With an optimally tuned hybrid (PBE-based), we obtain for MgHfO3 in R3c a tuned fraction of short-range exact exchange of 29.7 % and a Wannier spread Ω of the orbital used for tuning of 0.99 Å². Calculations on MgAl2GeO6 in R3 with an optimally tuned hybrid (PBE-based) yield a tuned fraction of short-range exact exchange of 31.6 % and a Wannier spread Ω of the orbital used for tuning of 0.86 Å². With an optimally tuned hybrid (PBE-based), we obtain for orthorhombic perovskite yttrium orthoscandate a tuned fraction of short-range exact exchange of 27.0 % and a Wannier spread Ω of the orbital used for tuning of 1.18 Å². Calculations on silver(I) sulfide (Ag$_{2}$S) in Cmcm, #63 with an optimally tuned hybrid (PBE-based) yield a tuned fraction of short-range exact exchange of 21.0 % and a Wannier spread Ω of the orbital used for tuning of 2.64 Å². With an optimally tuned hybrid (PBE-based), we obtain for Sr$_{2}$MgTeO$_{6}$ in C2/m, #12 a tuned fraction of short-range exact exchange of 27.8 % and a Wannier spread Ω of the orbital used for tuning of 1.43 Å². With an optimally tuned hybrid (PBE-based), we obtain for Rb2Sn2O3 in R-3m a tuned fraction of short-range exact exchange of 39.5 % and a Wannier spread Ω of the orbital used for tuning of 4.21 Å². Calculations on Cs$_{3}$AgI$_{4}$ in I$\bar{4}$3m, #217 with an optimally tuned hybrid (PBE-based) yield a tuned fraction of short-range exact exchange of 41.9 % and a Wannier spread Ω of the orbital used for tuning of 7.51 Å². With an optimally tuned hybrid (PBE-based), we obtain for bismuth oxyselenide (Bi$_{2}$O$_{2}$Se) in I4/mmm, #139 a tuned fraction of short-range exact exchange of 20.9 % and a Wannier spread Ω of the orbital used for tuning of 3.99 Å².